First-principles data

With DFT-r2SCAN, we obtain for Mg_Sc in cubic scandia (Ia-3) (24d Wyckoff site with 6 oxygen neighbors, average site–O distance 2.12 Å) (remark: this charge state isn't settled) a Q_Bader(Mg), q = +3 of 1.76 e.
With DFT-r2SCAN, we obtain for Mg_In in cubic ordered In0.25Al0.75P (P-43m) (alloy with ordered site occupancies) a Q_Bader(Mg), q = -1 of 1.61 e.
With r2SCAN+rVV10, we obtain for a top Mg atom (originally bonded to 5 O) carrying 2 Cl and 2 CH3CN (the surface has 2 H on its O atoms) on bare MgO(100) (1.41 nm² cell) (remark: a state may be metastable) a Bader charge on Mg of 1.74 e, a total ligand charge from Bader analysis of -1.84 e, a Δz(Mg), outward positive of 2.22 angstrom, a shortest surface bond of the Mg atom of 1.97 angstrom and a number of remaining Mg–surface bonds of 1.
With r2SCAN+rVV10, we obtain for Mg_Al in cubic ordered AlSb0.75As0.25 (P-43m) (alloy with ordered site occupancies) a Q_Bader(Mg), q = 0 of 1.55 e and a Q_Bader(Mg), q = -1 of 1.56 e.